First-principles data

cubic SrLaCoH6 (F-43m, #216), neutral V_La, pure-element reservoirs, 36-atom supercell by rev-vdW-DF2 (remark: doubtful: it includes the strain energy of another functional's geometry) -> formation energy E_f 1.7 eV
cubic Mg6AlO8 (Fm-3m, #225), neutral V_O (6-fold site), pure-element reservoirs, 60-atom supercell by HSE06 (remark: doubtful: it includes the strain energy of another functional's geometry) -> formation energy E_f 0.2 eV
BSe, neutral B-on-Se antisite in a sheet, 36-atom cell, B-rich by r2SCAN -> formation energy E_f 2.5 eV
CoPd6Zn (P4/mmm), neutral Co-on-Zn antisite, 32-atom cell, from the pure elements by r2SCAN (remark: doubtful: the run may have ended in a false, metastable or unconverged electronic or spin state) -> formation energy E_f 1.4 eV
cubic Nb6MoSn (Pm-3, #200), neutral Nb_Mo, pure-element reservoirs, 32-atom supercell by PBEsol -> formation energy E_f 0.1 eV
rhombohedral Cu2Ni3Ge2 (R-3m, #166), neutral C_i, pure-element reservoirs, 28-atom supercell by SOGGA (remark: doubtful: it includes the strain energy of another functional's geometry) -> formation energy E_f 2.6 eV
tetragonal VRu4Ge3 (I4/mmm, #139), neutral vanadium antisite on the ruthenium site, pure-element reservoirs, 32-atom supercell by LDA (remark: doubtful: it includes the strain energy of another functional's geometry) -> formation energy E_f -0.2 eV
tetragonal Pt4Cu3Sn (I4/mmm, #139), neutral N_i, pure-element reservoirs, 32-atom supercell by r2SCAN -> formation energy E_f 3.2 eV